DFT results

## La2O2Te (lanthanum oxytelluride) (I4/mmm, no. 139)
rev-vdW-DF2 results
ΔEf: -3.14 eV per atom

## Tl3AsSe3 (thallium arsenic selenide) (R3m, no. 160)
r2SCAN meta-GGA results
computed direct gap Eg^dir: 1.01 eV
lab value: band gap 1.3 eV

## LiEuPSe4 (Ama2, no. 40)
r2SCAN+rVV10 results
volume: 25.1 Å³ per atom

## Ba(N3)2 (P21/m)
HSE06+D3 results
computed Eg: 5.12 eV